Calculated properties

Compound  System  Method  Remark  Transition level above valence band of monoclinic HfO2 (+1/0) [eV]
near-interfacial V_O defect containing 2 added F atoms, m-HfO2(001) on a-SiO2  distance to interface 1 = 5.9 Å, in m-HfO2  r2SCAN  one site in one model; its depth differs with its charge; the same calculation in HSE06 missed its lab check  0.67